Compound, System, Method, Remark, Result
non-crystalline Ta2O5 with 4.7 surface OH groups per square nanometer, "reaction O-H* + Ru(tmm)(CO)3 → O-Ru(CO)3(tmm·H)* (Ru(tmm)(CO)3 = tricarbonyl(trimethylenemethane)ruthenium) at a full inhibitor layer of bis(dimethylamino)dimethylsilane (bound by SiMe2(NMe2)2 + H* → SiC4H12N* + C2H7N; 3.1 per nm²), 1.27 nm² cell, gas at 10 Pa", transition-state theory on optB88-vdW//r2SCAN+rVV10, "not checked against measurements; an upper limit; from a constrained structure, not a true saddle; one patch of a glass that a learned potential made; the final products' energy is unknown; the slab has a lower form; the true top may be higher; with estimated vibrations", "log10 of the net turnover frequency in s⁻¹ at 150 °C, neglecting competing reactions -24.4; log10 of the net turnover frequency in s⁻¹ at 250 °C, neglecting competing reactions -19.9; log10 of the net turnover frequency in s⁻¹ at 350 °C, neglecting competing reactions -16.8"
bare ruthenium(0001), "reaction SiMe2Cl2 → C2H5Cl2Si* + H* (by C-H scission; SiMe2Cl2 = dichlorodimethylsilane), 1.01 nm² cell, gas at 10 Pa", transition-state theory on optB88-vdW//r2SCAN+rVV10, r2SCAN+rVV10 missed its lab check on sticking probabilities; assumes that the H is carried off, "log10 of the net turnover frequency in s⁻¹ at 150 °C, neglecting competing reactions 1.6; log10 of the net turnover frequency in s⁻¹ at 250 °C, neglecting competing reactions 1.2; log10 of the net turnover frequency in s⁻¹ at 350 °C, neglecting competing reactions 1.0; log10 of the net turnover frequency in s⁻¹ at 450 °C, neglecting competing reactions 0.9"
bare tungsten(110), "reaction SiH3(NiPr2) → SiH2(NiPr2)* + H* (SiH3(NiPr2) = (diisopropylamino)silane) at a full inhibitor layer of (dimethylamino)trimethylsilane (bound by SiMe3(NMe2) → SiC5H14N* + ½ H2; 2.0 per nm²), less one molecule per cell,, 1.48 nm² cell, gas at 10 Pa", transition-state theory on rev-vdW-DF2//r2SCAN+rVV10, not checked against measurements; assumes that the H is carried off; with estimated vibrations, "log10 of the net turnover frequency in s⁻¹ at 150 °C, neglecting competing reactions 4.3; log10 of the net turnover frequency in s⁻¹ at 250 °C, neglecting competing reactions 4.3; log10 of the net turnover frequency in s⁻¹ at 350 °C, neglecting competing reactions 4.3"
"amorphous SiO2 with 4.1 OH per nm², carrying the product of O-H* + Ru(tmm)(CO)3 → O-Ru(CO)3(tmm·H)*", "reaction Ru(CO)3(tmm·H)* + H2 → RuH(CO)3* + tmm·H2, 1.45 nm² cell, gas at 10 Pa", transition-state theory on optB88-vdW//r2SCAN+rVV10, not checked against measurements; one patch of a glass that a learned potential made; the slab has a lower form, "log10 of the net turnover frequency in s⁻¹ at 150 °C, neglecting competing reactions -10.5; log10 of the net turnover frequency in s⁻¹ at 250 °C, neglecting competing reactions -7.8; log10 of the net turnover frequency in s⁻¹ at 350 °C, neglecting competing reactions -6.0; log10 of the net turnover frequency in s⁻¹ at 450 °C, neglecting competing reactions -4.7"